First-principles data

Q: What does PBEsol ΔSCF on r2SCAN geometries give for a copper atom occupying a gallium lattice site next to a tellurium atom occupying an arsenic lattice site in zinc-blende gallium(III) arsenide (charge -1, atom: Cu with 3 As at 2.34 Å and 1 Te at 2.56 Å, part of the defect) (remark: such values missed their lab check, which had only other elements; one k-point can split like atoms by about 0.3 eV)?
A: The core-level Cu 2p binding-energy shift (relative to Cu on Ga's site at charge -2) is 0.35 eV.